First-principles data

With r²SCAN+rVV10, we obtain for GaN (0001) slab carrying 0.75 F per top Ga plus 1.9 adsorbed HF per nm² (1.05 nm² cell) (remark: a rebuilt layer, which a real surface needn't reach; the polar slab has an unscreened field) a highest occupied level of the slab's upper half (relative to vacuum) of -7.63 eV and a lowest unoccupied level of the slab's upper half (relative to vacuum) of -5.10 eV.
Calculations on the reaction O-SiH2(NHtBu)* + HCOOH → O-SiH2(O2CH)* + tBuNH2 (co-reactant's ligand exchange; following O-H* + SiH2(NHtBu)2 → O-SiH2(NHtBu)* + tBuNH2; the grafted Si is bonded to one O of the surface) on low-cristobalite SiO2(101) carrying 4.9 single (Q³) SiOH groups per 100 Å² (1.63 nm² cell) with HSE06-D3(BJ)//r²SCAN+rVV10 with a ωB97M-V cluster correction (remark: not checked against measurements; the by-product is still bonded) yield a reaction energy (from the separated reactants to the adsorbed products, before desorption) of -0.37 eV and a desorption energy of the gaseous product of 0.38 eV.